When the etch step (*Si)(*SiH)2SiH + HBr(g) → (*Si)(*SiH)SiHBr + *SiH2 (HBr breaking the Si-Si chain bond) on Si(110) with a monolayer of H (one on each outermost Si atom) (1.25 nm² surface cell) is calculated with RPBE//r2SCAN+rVV10 (remark: not checked against measurements), the adsorption energy ΔE_ads of the unreacted species (more negative = more strongly bound) is 0.05 eV and the reaction energy ΔEr (product relative to isolated reactants) is 0.70 eV.
We ran rev-vdW-DF2//r2SCAN+rVV10 on the reaction BCl3 → BCl2* + Cl* (dissociative adsorption) on clean α-quartz SiO2(0001) terminated with Si–O–Si bridges (1.44 nm² supercell) (remark: not checked against measurements) and found that its binding energy of the reactant to the surface (negative if bound) is -0.32 eV.
When the reaction SiH3Cl(g) → SiH2Cl* + H* (dissociative adsorption; SiH2Cl goes to the Ge atom and H to the Si atom) at neighbouring atoms of two dimers in one row (bare Si and bare Ge) on clean Si(001)-(2×1) surface (2.36 nm² surface cell) is calculated with HSE06-D3(BJ)//r2SCAN+rVV10 (remark: not checked against measurements), the E_ads of the unreacted molecule (negative = bound) is -0.61 eV.